With r²SCAN+rVV10, we obtain for the etch step (*O)SiF3 + HF(g) + H2O(g) → *OH + H2O(g) + SiF4(g) (HF breaking the last Si-O back bond, with H2O as the proton's relay; once the site has reacted with 1 HF) on α-quartz SiO2(0001) with 9.7 F per nm² (1.44 nm² cell) a r(O–H) (newly formed bond, product) of 0.97 angstrom.